DFT results

crystal, symmetry, case, functional, remark, result
Ru7Ta6, "R-3m, No. 166", "(10-11) slab, 13.1 Å thick layer", PBEsol, -, density of states within about 0.2 eV of the Fermi level 0.970 states/eV per atom
Ir3Ru2Zn, "P4/mmm, No. 123", "(110) slab, 5.7 Å thick layer", r2SCAN, -, density of states within about 0.2 eV of the Fermi level 1.109 states/eV per atom
Al2BaPt, "Cmcm, No. 63", "(001) slab, 3.7 Å thick layer", HSE06, -, density of states within about 0.2 eV of the Fermi level 0.440 states/eV per atom
CaGaInPd2, "P4/nmm, No. 129", "(100) slab, 6.5 Å thick layer", r2SCAN, -, density of states within about 0.2 eV of the Fermi level 0.381 states/eV per atom
corundum-type titanium sesquioxide, "R-3c, No. 167", -, r2SCAN, -, density of states within about 0.2 eV of the Fermi level 0.440 states/eV per atom
As2Rh2Y, "P4/nmm, No. 129", "(100) slab, 8.3 Å thick layer", r2SCAN, -, density of states within about 0.2 eV of the Fermi level 0.492 states/eV per atom
Al4Au3Ca2Si2, "Cmmm, No. 65", "(110) slab, 4.1 Å thick layer", vdW-DF-cx, doubtful, density of states within about 0.2 eV of the Fermi level 0.484 states/eV per atom
Pt5Pd3, P4/mmm, "(110) surface, 3.9 Å film", HSE06, doubtful, density of states within about 0.2 eV of the Fermi level 1.063 states/eV per atom
GeZr2, -, "(100)-oriented film, roughly 8 Å in thickness, outermost Ge sites occupied by Si", HSEsol, -, density of states within about 0.2 eV of the Fermi level 0.848 states/eV per atom
LaZnAl, C2/m, "(110) surface, 3.9 Å film", r2SCAN+SOC, -, density of states within about 0.2 eV of the Fermi level 1.197 states/eV per atom
WMo, Amm2, "(010) surface, 4.4 Å film", PBEsol, doubtful, density of states within about 0.2 eV of the Fermi level 0.963 states/eV per atom
Br2Cs2I4Nb, "C2/m, No. 12", "(110) slab, 20.4 Å thick layer", r2SCAN, -, density of states within about 0.2 eV of the Fermi level 1.099 states/eV per atom
BaInRh2, "R-3m, No. 166", "(10-10) slab, 8.0 Å thick layer", PBEsol, -, density of states within about 0.2 eV of the Fermi level 0.701 states/eV per atom
ScCu3Ga2, P63/mmc, "(10-10) surface, 7.2 Å film", PBEsol, -, density of states within about 0.2 eV of the Fermi level 0.512 states/eV per atom
Pd4Au5, Immm, -, r2SCAN+SOC, -, density of states within about 0.2 eV of the Fermi level 0.515 states/eV per atom
ordered Mg0.6Zn0.4, "Immm, No. 71", -, MS0, -, density of states within about 0.2 eV of the Fermi level 0.309 states/eV per atom
Sc2PdCu2, -, "(110) film, about 12 Å thick (on the ordered crystal's own axes)", HSE06, -, density of states within about 0.2 eV of the Fermi level 0.462 states/eV per atom
SrPdMnGe2, I-4m2, "(100) surface, 8.5 Å film", HISS, -, density of states within about 0.2 eV of the Fermi level 0.347 states/eV per atom; spin polarisation near the Fermi level 28.53 %; largest spin moment on one atom 4.176 μB
TaVW4, "P4/mmm, No. 123", -, r2SCAN+SOC, -, density of states within about 0.2 eV of the Fermi level 0.448 states/eV per atom
La2Au4Ag3, -, "(001) film, about 7 Å thick (on the ordered crystal's own axes)", HSE06, -, density of states within about 0.2 eV of the Fermi level 0.386 states/eV per atom
ordered Mg0.5Zn0.5Sc, "P4mm, No. 99", "(110) slab, 6.6 Å thick layer", r2SCAN-L, -, density of states within about 0.2 eV of the Fermi level 1.132 states/eV per atom
Bi2In3Sr2, "C2/m, No. 12", "(110) slab, 4.7 Å thick layer", optB88-vdW, doubtful, density of states within about 0.2 eV of the Fermi level 0.419 states/eV per atom
Rh3Ti2, "I4/mmm, No. 139", "(001) slab, 22.4 Å thick layer", LDA, -, density of states within about 0.2 eV of the Fermi level 0.700 states/eV per atom
CHf2, "R-3m, No. 166", "(11-20) slab, 8.2 Å thick layer", MVS, -, density of states within about 0.2 eV of the Fermi level 0.634 states/eV per atom